Formula; Symmetry; Method; Result; measured
K3Cu3Th2S7; Cmcm; r2SCAN0; "lattice constant a 4.070 Å; lattice constant b 14.143 Å; lattice constant c 24.711 Å"; -
In4Se3; Pnnm; vdW-DF-cx; volume 27.2 Å³/atom; -
C15 ZrFe2; Fd-3m; rev-vdW-DF2; lattice constant a 6.976 Å; a = 7.07 Å (cubic)
MnNi; P4/mmm; r²SCAN; cohesive energy 4.23 eV per atom; -